Ge-doped tetragonal ZrO2 (P42/nmc) with 6.25% of the cation sites substituted, +1% biaxial strain relative to the polar phase's (001) plane, lowest-energy orientation for this phase, one Zr30Ge2O64 SQS cell; r²SCAN+rVV10 (remark: the tetragonal cell is distorted, and is tetragonal only on average); ECN of Ge: 4.0; mean bond distance of Ge to its bonded neighbours: 1.787 Å; ECN of Zr: 6.2; mean bond distance of Zr to its bonded neighbours: 2.134 Å; ECN of O: 2.9; mean bond distance of O to its bonded neighbours: 2.098 Å